First-principles data

According to MACE-MPA-0 (machine-learned potential), monoclinic H2OSSe2Y2 (Pm) (remark: doubtful: the cell and its end members may not have kept one structure) has an energy of mixing from YHOSe and YHSSe in the P21/m structure of 83.37 meV/atom.